| Crystal | Symmetry | Method | Result |
|---|---|---|---|
| RbSr2Nb3O10 | P4/mmm | DFT (r2SCAN) | V_zz at the Rb nucleus 1.81 ×10²¹ V/m²; η_Q(Rb) 0.00; magnitude of the Rb quadrupole coupling constant 5.85 MHz; highest ν_NQR(Rb) 2.92 MHz; V_zz at the Sr nucleus 1.81 ×10²¹ V/m²; η_Q(Sr) 0.00 |
| Sn4SbTe5 | I4/m | r2SCAN+rVV10 | V_zz at the Sn nucleus -2.05 ×10²¹ V/m²; η_Q(Sn) 0.72; V_zz at the Sb nucleus -16.8 ×10²¹ V/m²; η_Q(Sb) 0.00; magnitude of the Sb quadrupole coupling constant 220 MHz; highest ν_NQR(Sb) 66.1 MHz |
| Ba3NdRu2O9 | P63/m | DFT (r2SCAN) | V_zz at the Ru nucleus -9.85 ×10²¹ V/m²; η_Q(Ru) 0.07; magnitude of the Ru quadrupole coupling constant 110 MHz; highest ν_NQR(Ru) 32.8 MHz |
| SrAu2GaSn | No. 119 | DFT (r2SCAN) | V_zz at the Sr nucleus 4.60 ×10²¹ V/m²; η_Q(Sr) 0.00; magnitude of the Sr quadrupole coupling constant 33.9 MHz; highest ν_NQR(Sr) 5.65 MHz; V_zz at the Ga nucleus -3.44 ×10²¹ V/m²; η_Q(Ga) 0.00 |